Simulation summary

## WNbS3Se, sheet
PET-OMat-S (machine-learned potential) results
mean in-plane stiffness (2D Young's modulus): 88.29 N/m

## Ga3P2N, two-dimensional (2D) nanosheet
RPBE results
mean in-plane stiffness (2D Young's modulus): 69.27 N/m